Computed values

## Ga2Ti2O7 (space group P21/c)
HSE06 results
calculated minimum vertical gap between the valence and conduction bands: 5.07 eV
calculated band gap in the presence of spin-orbit coupling: 5.03 eV

## VGaAl2 (space group I4/mmm), (112) surface
r²SCAN+rVV10 results
surface formation energy: 1.79 J/m²

## Ta2WB2 (space group P4/mbm), (301) surface
r2SCAN results
work function φ: 4.33 eV

## AgNbO3 (space group R-3)
r²SCAN+rVV10 results
mass per unit volume: 6.22 g/cm³
formation energy with respect to competing phases: 12 meV/atom
cohesive energy: 5.81 eV/atom
lab value: AgNbO3 (perovskite type): density 6.782 g/cm³ (X-ray cell volume)

## Hf2Hg (space group P63/mmc)
r2SCAN results
formation enthalpy: -0.09 eV/atom

## Ta3Se (space group P42/nbc)
r²SCAN+rVV10 results
shear modulus: 68 GPa
Young's modulus of elasticity: 184 GPa

## Ta2O5 (space group C2/c), (11-1) surface
r2SCAN results
surface formation energy: 0.89 J/m²

## Ba8Pd8O23 (space group P-1)
r2SCAN results
volume per atom: 15.4 Å^3/atom